Simulation summary

Crystal; Symmetry; System; Method; Remark; Result
KNbO3 perovskite; -; (110)-oriented film under 0% biaxial strain, space group R3m, pseudocubic axes with a ≤ b, single domain, 0 K, constant strain; DFT-LDA; "the same calculation in r2SCAN+rVV10 missed its lab check; the cell is polar, so this may be a frozen ferroelectric's response; one mode may be slightly unstable"; "permittivity between fields of ±1 MV/cm (normal to the film) 70.9; polarization induced by 1 MV/cm (normal to the film, in the stiffer sense) 4.53 μC/cm²; energy density stored at 1 MV/cm (normal to the film, in the stiffer sense) 2.15 J/cm³"
amorphous gallium zinc oxide with an atomic Ga:Zn ratio of 1:2; -; "Zn atom (bonded to 4 O; 2.71 Å from the defect) at interstitial H (charge -1; as a hydroxyl; nearest metals Zn at 2.4 Å, Zn at 2.4 Å, Zn at 2.7 Å, Zn at 2.9 Å and Ga at 3.3 Å)"; LAK on r2SCAN geometries; "such values missed their lab check; a learned potential made the glass; metals trap two of the electrons, and in HSE06 such forms are almost never as stable as charge +1; includes a lasting rearrangement of the glass"; quadrupole coupling C_Q of ⁶⁷Zn 27.8 MHz
reaction Ir(cod)(Cp)* → Ir(cyclo[CCH2CH2CHCHCH2CH2CH])(Cp)* + H* on Ir(211) precovered with 7.7 O per nm²; -; 1.82 nm² cell, cod: 1,5-cyclooctadiene; rev-vdW-DF2; "this method missed its lab check on clean surfaces' barriers; the barrier may be too high, as the path starts above the reactants' lowest state; the barrier may be too low, as DFT didn't follow the whole path; DFT didn't follow the whole path"; activation barrier from the adsorbed reactant 1.45 eV
α-cristobalite SiO2(101) surface with 4.9 single silanol groups/nm²; -; "reaction O-AlMe2* + tBuOH → O-AlMe(OtBu)* + CH4 (co-reactant's ligand exchange; following O-H* + AlMe3 → O-AlMe2* + CH4; the grafted Al is bonded to one O and one OH of the surface), simulation cell of area 1.63 nm²"; r2SCAN+rVV10; this method missed its lab check on barriers; "activation barrier (from the adsorbed state) 0.80 eV; transition-state energy (relative to the separated reactants) -0.38 eV; reverse barrier (from the adsorbed products) 1.11 eV"
initially bare Al(111), then modified (added F: 7.3 per nm²); -; recoil ejection of AlF from the surface, kick along the outward normal to the group AlF as a whole with ligands that it shared with its neighbours, which has 7 Al-Al and 1 F-Al bonds to the surface and whose Al lies 4.69 Å below the highest atom, 0.83 nm² cell at 0 K, one trajectory after a recoil of 5.364 eV; r2SCAN molecular dynamics; -; "force pulling the AlF back (at 12.7 fs) 1.99 eV/Å; force pulling the AlF back (at 23.1 fs) 2.17 eV/Å; force pulling the AlF back (at 37.01 fs) 1.77 eV/Å; force pulling the AlF back (at 53.89 fs) 1.50 eV/Å; force pulling the AlF back (at 74.13 fs) 0.96 eV/Å; force pulling the AlF back (at 97.78 fs) 0.80 eV/Å"
excess Pd atom in non-crystalline TaB2; -; largest interstitial voids as initial sites, relaxed, arithmetic mean over sites; r2SCAN meta-GGA; a learned potential made the glass; "Bader charge of Pd (at rest) -0.54 e; Bader volume of Pd (at rest) 14.5 Å³; magnetic moment of Pd (at rest) 0 μB; distance from Pd to its nearest atom (at rest) 2.08 Å"
wurtzite GaN with 16.7% Sb on the cation sublattice; -; zero stress, one Ga40Sb8N48 SQS supercell, best unconstrained minimum-energy path found for switching 48 f.u.; DFT (PBEsol); "not checked against measurements; may not be the barrier out of the starting state; the saddle is unconfirmed"; switching barrier 60.3 meV per formula unit
TiN(111) with a full layer of O on the sites of the next N layer and H on one O in three; -; "band of the Si-O stretch of O bonded to Si and three Ti (mixed with the symmetric Ti-O stretch of O bonded to Si and three Ti; one mode per cell) at the reacting site after the step O-H* + SiMe3(NMe2) → O-SiMe3* + HNMe2, simulation cell of 0.9 nm²"; r2SCAN+rVV10; "not checked against measurements; an idealized termination; the product may have lower forms"; infrared intensity (per cell, field normal to the surface) 100 km/mol
wurtzite AlN; P63mc; Ca on Al's site next to Li on Al's site, charge 0, spin 1/2, about C1 symmetry, nucleus: Li with 4 N at 1.87 to 2.04 Å, part of the defect, 2.04 Å from the atom with the most spin; r2SCAN on HSE06 geometries; the sign means little, as η is near 1; quadrupole coupling eQVzz/h of ⁷Li 0.40 MHz
(100)-oriented Si0.5Ge0.5 with a 2×1 surface whose dimer atoms each carry one H; -; "etch step (*Si)SiH3 → *SiH + SiH2(g) (SiH2 leaving; once the site has reacted with 2 H2), Si centre, initial d(Si–H) = 1.48, 1.49, 1.49 Å, d(Si–Si) = 2.35 Å, breaking the bonds initially 1.48 and 2.35 Å long, 1.22 nm² cell"; RPBE//r2SCAN+rVV10; "r2SCAN+rVV10 missed its lab check on barriers; a lower path may exist; may include the relief of strain in an etched pit; no saddle was found; one random arrangement of the alloy"; activation barrier 2.09 eV
aqueous conversion of [HfCl3(H2O)4]⁺ (pentagonal bipyramidal, singlet) to [HfCl3(H2O)3]⁺ (octahedral, singlet); -; water in the balanced reaction taken as liquid; LC-ωPBE-D3(BJ)/SMD//B3LYP-D4 with no outer waters; not checked against measurements; standard Gibbs energy change at 25 °C 3.5 kJ/mol
c-BN; -; pair made of a nitrogen vacancy and interstitial hydrogen, defect charge +2, point group C3v; r2SCAN meta-GGA; the H fills the vacancy; "bond length H-B (at the defect, 96-site cell, one k-point) 1.445 Å; net spin moment 0 μB"